Q: What does PBEsol give for ZrO2 (P42/nmc, No. 137) (+3.6% biaxial strain in the (001) plane)?
A: The perpendicular strain ε⊥ along the (001) normal is -1.215 %.

Q: What does r2SCAN give for MnFeCo3Ni3 (P-4m2) (-2% biaxial strain in the (001) plane)?
A: The perpendicular strain ε⊥ along the (001) normal is 2.181 %.

Q: What does r2SCAN give for Sr2HfTiO6 (Amm2, No. 38) (+1.5% biaxial strain in the (001) plane)?
A: The perpendicular strain ε⊥ along the (001) normal is -1.061 %.

Task: estimate the r2SCAN result for Pb2TiSnO6 (I4mm) (-0.8% biaxial strain in the (001) plane).
Answer: perpendicular strain ε⊥ along the (001) normal 0.924 %

Task: estimate the PBEsol result for LiNaO (P4/nmm) (-2.4% biaxial strain in the (001) plane).
Answer: perpendicular strain ε⊥ along the (001) normal 1.840 %

Q: What does PBEsol give for HfTeF2 (P4/mmm, No. 123) (-2% biaxial strain in the (001) plane)?
A: The perpendicular strain ε⊥ along the (001) normal is 0.237 %.

Q: What does PBE give for LiCaMg2 (P4/mmm, No. 123) (+1.2% biaxial strain in the (001) plane)?
A: The perpendicular strain ε⊥ along the (001) normal is -0.795 %.

Task: estimate the r2SCAN result for Ba2TiSnO6 (P4/mmm, No. 123) (+0.8% biaxial strain in the (001) plane).
Answer: perpendicular strain ε⊥ along the (001) normal -0.535 %